Co2Cu5Ni5 (No. 12) (in the Co2Pt5Ni5 lattice) was studied in DFT (r2SCAN), where its average nearest-neighbor distance ⟨d_NN⟩ equals 2.580 Å and its mean bond length between the Cu site and its 12 nearest neighbours equals 2.627 Å.